First-principles data

## GeSc2Se4, 2D slab, -0.75% biaxial strain in its plane
rev-vdW-DF2 results
remark: doubtful
conduction band minimum below the vacuum level: 5.2 eV

## Bi4Te3Se3, 2D slab, +0.75% biaxial strain in its plane
RPBE results
conduction band minimum below the vacuum level: 4.6 eV

## MgSn2O3, sheet, +4% uniaxial strain along a shortest lattice vector, other dimensions held
r2SCAN results
conduction band minimum below the vacuum level: 2.4 eV

## RuNiCl6, 2D slab
PBEsol results
conduction band minimum below the vacuum level: 5.8 eV

## AgPb4O4Cl, sheet, -0.5% biaxial strain in its plane
HSE06 results
conduction band minimum below the vacuum level: 2.5 eV

## In3GaSe4, sheet, +2.4% uniaxial strain in its plane, at right angles to a shortest lattice vector
PBE results
remark: doubtful
conduction band minimum below the vacuum level: 4.6 eV

## Bi2Te2Se, 2D slab, -1% biaxial strain in its plane
r2SCAN+D3(BJ) results
conduction band minimum below the vacuum level: 4.3 eV

## TiSn3S8, 2D slab, on the lattice of ZrSn3S8
WC results
conduction band minimum below the vacuum level: 6.2 eV

## Sb2SeTe2, sheet
HSEsol results
conduction band minimum below the vacuum level: 4.3 eV

## CuI, 2D slab, +1.5% uniaxial strain in its plane, at right angles to a shortest lattice vector
PBE results
conduction band minimum below the vacuum level: 2.7 eV

## GaSe, 2D slab, -1% biaxial strain in its plane
revPBE results
conduction band minimum below the vacuum level: 3.3 eV

## Zn2PBr, 2D slab, -1.5% uniaxial strain along a shortest lattice vector
r2SCAN+D3(BJ) results
remark: doubtful
conduction band minimum below the vacuum level: 3.6 eV

## Sn2S3Se, sheet, +1% biaxial strain in its plane
rSCAN results
remark: doubtful
conduction band minimum below the vacuum level: 5.2 eV

## Sn2ZrPtS4Se4, 2D slab, +0.75% uniaxial strain in its plane, at right angles to a shortest lattice vector
r2SCAN results
conduction band minimum below the vacuum level: 5.4 eV

## Sn2GeSe6, sheet, +6% biaxial strain in its plane
PBEsol results
conduction band minimum below the vacuum level: 5.7 eV

## AlN, 2D slab, +1.6% biaxial strain in its plane
HSE06 results
conduction band minimum below the vacuum level: 2.3 eV